CH3C(O)O* + O* → CH2C(O)O* + OH* on Mo(321)
functional: harmonic transition-state theory on r2SCAN+rVV10//rev-vdW-DF2
remark: the same calculation in rev-vdW-DF2 missed its lab check on barriers
common logarithm of the rate constant of the forward reaction in s⁻¹ per site, at 200 °C and unit coverages: -0.3
common logarithm of the rate constant of the forward reaction in s⁻¹ per site, at 300 °C and unit coverages: 1.7
common logarithm of the rate constant of the forward reaction in s⁻¹ per site, at 400 °C and unit coverages: 3.2
log10 of the site-normalized backward rate constant in s⁻¹ at unit coverages, 300 °C: 5.9